Computed values

ZrSi2 (Cmcm), 0.2 at.% excess Si; RPBE + transition-state theory with r2SCAN vibrations (remark: the same calculation in r2SCAN missed its lab check on diffusion in compounds; a lower path may exist); Arrhenius activation energy of the b-axis mass-transport diffusion coefficient of complete formula units (not a tracer coefficient) at 300 °C: 4.80 eV; log10 of the mass-transport (not tracer) diffusion coefficient of whole formula units in cm²/s at 100 °C along the b axis: -67.5; log10 of the mass-transport (not tracer) diffusion coefficient of whole formula units in cm²/s at 300 °C along the b axis: -44.9; log10 of the mass-transport (not tracer) diffusion coefficient of whole formula units in cm²/s at 400 °C along the b axis: -38.6
InAs (F-43m) with a substitutional silicon concentration of 1.1×10²¹ cm⁻³ (6.25% of the arsenic sublattice), periodic doping with neutral atoms, cell held at the pristine r2SCAN+rVV10 size and shape; DFT-r2SCAN (remark: the same calculation in HSE06 missed its lab check); change in m_opt with SOC relative to without SOC (undoped host, RBA, matched hole density): 20 %
sinoite (disilicon dinitride oxide), P interstitial (P_i), in the lowest-energy configuration along its migration path; DFT-HSE06 (remark: not checked against measurements); P_min (q = -1, EF at VBM), lowest principal value of the elastic dipole tensor Pij (P > 0 for expansion): 3.7 eV; second-largest principal value of the elastic dipole tensor Pij at q = -1 with the Fermi level at the valence band edge (positive sign for expansion): 9.2 eV; largest principal value of the elastic dipole tensor in charge state -1 with the Fermi level at the VBM (positive for lattice expansion): 20.7 eV
otherwise H-terminated Si(001)-(2×1), reaction SiHCl* → Si* + HCl(g) (elimination from an adsorbed fragment; the group's Cl leaves with one of its own H atoms) bridging neighbouring atoms of two dimers in one row (Si and Si), in-plane supercell area 2.36 nm²; HSE06-D3(BJ)//r2SCAN+rVV10 (remark: not checked against measurements; the reference surface relaxed to a lower form); reaction energy including product desorption: 2.23 eV; reaction energy to the adsorbed products, before desorption: 1.98 eV; desorption energy of the volatile product: 0.25 eV
non-crystalline In–Ga–Zn oxide with [In]:[Ga]:[Zn] = 10:1:1, O atom (neighbours In at 2.11 Å (which has 3 O), In at 2.19 Å (6 O), In at 2.21 Å (6 O), In at 2.33 Å (6 O); 3.4 Å from the defect) at an O vacancy (charge +1; the missing O was bonded to 3 In and 1 Zn; nearest metals In at 2.2 Å, In at 2.2 Å, Zn at 2.7 Å, In at 2.8 Å and Zn at 3.7 Å); DFT-r2SCAN (remark: not checked against measurements; a learned potential made the glass; this form is never the stable one in HSE06); ¹⁷O Fermi contact term: -35.5 MHz; ¹⁷O hyperfine tensor eigenvalue closest to zero: -25.5 MHz; ¹⁷O hyperfine principal value (intermediate in magnitude): -25.7 MHz; largest-magnitude principal component of the oxygen-17 hyperfine interaction: -55.3 MHz
GaP (F-43m), slip by 1/2[1-10] on (111), in the shuffle set, under 2% compressive biaxial strain in the plane; DFT-r2SCAN; length of the slip vector, b: 3.778 Å
H_i in a-In-Ga-Zn-O (In:Ga:Zn = 4:1:1), 174-atom model no. 5, EF = E_CBM, chemical potential from ½H2; DD-PBE0 (remark: a learned potential made the glass; not checked against measurements; includes a lasting rearrangement of the glass); formation energy of the charge -1 defect at its most stable site as an OH group with two electrons trapped alongside: 0.12 eV
a-InGaZnO4, O atom (bonded to 2 In and 1 Ga at 1.80 to 2.13 Å), undefected host, quenched structure no. 5; DFT-r2SCAN (remark: such values missed their lab check; a learned potential made the glass; the sign means little, as η is near 1); ¹⁷O quadrupolar coupling constant C_Q: -4.45 MHz; asymmetry ηQ of the quadrupole coupling tensor: 1
hydrogenated amorphous silicon carbonitride (SiCN:H) with 21% H (modelled as Si46N32C26H28), reaction Si-C + NH3 → Si-NH2 + H-C of one molecule with one Si-C bond, at one 1.9 Å bond picked as typical, with the attacked Si bonded to 2 N and 2 C, and the leaving C to 2 H and 2 Si at angles of 107°, 110° and 112° to the bond; PBE0-D3(BJ) on r2SCAN+rVV10 geometries (remark: the same calculation in r2SCAN+rVV10 missed its lab check on reaction energies; the glass is a bond-switching model; this glass's gap and easiest reactions may be those of defects); E(product) − E(empty glass) − E(free molecule): 0.20 eV
monoclinic hafnium oxide (P21/c), W interstitial (W_i), charge +2, atom: O with 1 W at 2.16 Å, 4 Hf at 2.18 to 2.82 Å and 1 O at 2.60 Å, 2.2 Å from the defect; HSE06 ΔSCF on r2SCAN geometries (remark: such values missed their lab check); O 1s BE shift referenced to the same crystallographic site in the pristine host: 0.83 eV; O 1s core-level shift with respect to the site-averaged pristine bulk value: 1.09 eV
W (Im-3m), in tension along [211], other stresses relaxed; DFT-PBEsol; true stress at 15% tensile strain: 31.3 GPa; true stress at 15.8% tensile strain: 31.5 GPa; true stress at 17.5% tensile strain: 31.0 GPa; true stress at 20% tensile strain: 24.6 GPa
rock-salt magnesium oxide, substitutional C impurity at the O site (CO), charge -1, spin 1/2, about D3d symmetry, nucleus: O with 6 Mg at 2.07 to 2.17 Å, 3.02 Å from the atom with the most spin, mean of 6 alike; r2SCAN on HSE06 geometries; eQV_zz/h at the ¹⁷O nucleus: 0.27 MHz; ∫(ρ↑ − ρ↓) dV over the atom's Voronoi cell: 0.024 electrons